First-principles data

1. tetragonal TiWNi₂ (space group P4/mmm, No. 123), (110) face, 7.5 Å thick film: PBE (remark: doubtful: it includes the strain energy of another functional's geometry) surface energy 2.52 J/m²
2. Ge3Si3N8 (space group P-6), neutral N vacancy (next to 3 Ge), 28-atom cell: RPBE net spin moment of the cell 1 μB, largest spin moment on one atom 0.087 μB
3. rutile tin(IV) oxide, (001) face, 8.1 Å thick film: revPBE+D3(BJ) electron affinity 6.07 eV; vs experiment: SnO2 (P42/mnm): electron affinity = 4.8 eV
4. trigonal Li₂MnN₂ (space group P3̄m1, No. 164): HSE06 theoretical widest gap near the Fermi level 1.863 eV, theoretical gap between filled and empty levels 1.863 eV, largest spin moment on one atom 3.145 μB
5. rhombohedral Li₄Ag₂PbBi (space group R3m, No. 160), (112̄0) face, 7.1 Å thick film: PBE+D3(BJ) work function 4.03 eV
6. MoCo3 (space group Pm-3m), (111) surface, 8.2 Å film: EAM (force field) surface energy 1.72 J/m²
7. trigonal ordered Si₀.₅Ge₀.₃₇₅Sn₀.₁₂₅ (space group P3m1, No. 156): rSCAN density of states within about 0.4 eV of the Fermi level 0.086 states/eV per atom
8. hexagonal NbMoB₄ (space group P6/mmm, No. 191), (112̄0) face, 4.6 Å thick film: PBE (remark: doubtful: it includes the strain energy of another functional's geometry) surface energy 2.36 J/m²